Task: estimate the r2SCAN+rVV10 result for GaHg2CuTe4 (I-4, tetragonal).
Answer: shear modulus μ 19 GPa and Young's modulus E 51 GPa

Q: What does r2SCAN+rVV10 give for PbCa2S3 (Cmcm, orthorhombic)?
A: The shear modulus μ is 37 GPa and the Young's modulus E is 94 GPa.

Task: estimate the r²SCAN result for ordered Mg0.2Zn0.8O (I4/m, tetragonal).
Answer: shear modulus μ 84 GPa and Young's modulus E 219 GPa

Task: estimate the r²SCAN result for BeHf2Si (Amm2, orthorhombic).
Answer: shear modulus μ 109 GPa and Young's modulus E 262 GPa

Task: estimate the r²SCAN result for CaHf6TiCo6PtSb7As (R3m).
Answer: shear modulus μ 73 GPa and Young's modulus E 184 GPa

Q: What does r²SCAN give for Pt3La8Te5 (R-3m, rhombohedral)?
A: The shear modulus μ is 17 GPa and the Young's modulus E is 47 GPa.

Task: estimate the r2SCAN+U result for LiCu3Hf2O6 (C2/m).
Answer: shear modulus μ 36 GPa and Young's modulus E 96 GPa

Task: estimate the PBEsol result for CdAg4Ba (P6/mmm, hexagonal).
Answer: shear modulus μ 14 GPa and Young's modulus E 39 GPa

Task: estimate the r2SCAN+U result for MoTaO4 (I4_1md, tetragonal).
Answer: shear modulus μ 86 GPa and Young's modulus E 230 GPa

Task: estimate the r²SCAN result for ScAu4 (I4/m).
Answer: shear modulus μ 44 GPa and Young's modulus E 119 GPa

Q: What does r²SCAN give for Lu2Pb2O5 (P-4m2, tetragonal)?
A: The shear modulus μ is 28 GPa and the Young's modulus E is 68 GPa.

Q: What does r²SCAN give for Nb4Ti4C5N3 (R-3m, rhombohedral)?
A: The shear modulus μ is 203 GPa and the Young's modulus E is 496 GPa.

Task: estimate the r2SCAN+U+rVV10 result for vanadyl molybdate (VMoO5) (P4/n, tetragonal).
Answer: shear modulus μ 37 GPa and Young's modulus E 83 GPa

Q: What does r2SCAN+U give for GaFeBP3O12 (P6_3, hexagonal)?
A: The shear modulus μ is 49 GPa and the Young's modulus E is 121 GPa.

Q: What does r²SCAN give for CdZnP4 (Pc)?
A: The shear modulus μ is 37 GPa and the Young's modulus E is 95 GPa.

Task: estimate the r²SCAN result for BeZnS2 (P-4m2, tetragonal).
Answer: shear modulus μ 49 GPa and Young's modulus E 123 GPa

Q: What does r²SCAN give for La2SrC6 (P2_1/c, monoclinic)?
A: The shear modulus μ is 37 GPa and the Young's modulus E is 97 GPa.

Task: estimate the r2SCAN+D4 result for Si6As8Se3 (P31m).
Answer: shear modulus μ 17 GPa and Young's modulus E 42 GPa

Task: estimate the r2SCAN+rVV10 result for HgCu2SiTe3Se (Cm, monoclinic).
Answer: shear modulus μ 24 GPa and Young's modulus E 63 GPa

Q: What does r²SCAN give for NbY2N3 (P6_3/mmc, hexagonal)?
A: The shear modulus μ is 148 GPa and the Young's modulus E is 362 GPa.

Task: estimate the r²SCAN result for Al4Ga4Fe17V7 (I4mm, tetragonal).
Answer: shear modulus μ 74 GPa and Young's modulus E 187 GPa

Q: What does r²SCAN give for TaTi4N3 (R-3m, rhombohedral)?
A: The shear modulus μ is 110 GPa and the Young's modulus E is 286 GPa.

Task: estimate the r²SCAN result for RbAsP2O7 (C2, monoclinic).
Answer: shear modulus μ 12 GPa and Young's modulus E 33 GPa

Q: What does r²SCAN give for SbAs3O6 (P21)?
A: The shear modulus μ is 13 GPa and the Young's modulus E is 30 GPa.